Within r²SCAN+rVV10, LaCmPo6 (space group Amm2, No. 38) is found to have an electronic density of states at the Fermi level N(E_F) of 0.24 per eV per atom.
Within DFT-r2SCAN, La2PdCu3Zn4 (space group P-4m2, No. 115) is found to have an atomic volume of 18.4 A^3/atom.
Within DFT-r2SCAN, Mn (space group P4_132, No. 213) (remark: metallic, and in good metals electrons carry most of the heat) is found to have a Pugh's ratio B/G of 0.97, a longitudinal wave velocity of 5.05 km/s, a S-wave velocity V_S of 3.33 km/s, an average elastic wave velocity v_m of 3.65 km/s, a Debye temperature (Θ_D) of 447 K and a κ_ph,min of 1.1 W/m·K. As measured, it has a Debye temperature of 330 K (β-Mn). As measured, Mn (A12, I-43m) has a longitudinal speed of sound of 5560 m/s, or 5.56 km/s and a transverse speed of sound of 3280 m/s.
Within DFT-r2SCAN, BaRhIn5 (space group P4/mmm, No. 123) is found to have an electronic density of states at the Fermi level N(E_F) of 0.32 per eV per atom.
Within r²SCAN+rVV10, Rb2Hg2PdBr8 (space group C2/m, No. 12) is found to have an elastic constant C46 of -0.6 GPa.
Co7Pt3 (space group C2/m) was studied in DFT-r2SCAN, where its modulus of rigidity (G) equals 94.6 GPa, its elastic modulus equals 247 GPa, its Poisson's ratio (μ) equals 0.31, its theoretical density equals 13.3 g/cc, its bulk modulus equals 212 GPa and its universal anisotropy index A^U equals 1.4.
Ba6Mg5In (space group Immm, No. 71) was studied in DFT-r2SCAN, where its real permittivity ε′ at 633 nm equals -3.4 and its Im(ε) at 633 nm equals 15.
Within DFT-r2SCAN, MnSn2 (space group I4/mcm, No. 140) is found to have an elastic constant C11 of 117 GPa, an elastic constant C12 of 31.9 GPa, an elastic constant C13 of 24.6 GPa, an elastic constant C33 of 108 GPa, an elastic constant C44 of 36.6 GPa and an elastic constant C66 of 44.7 GPa.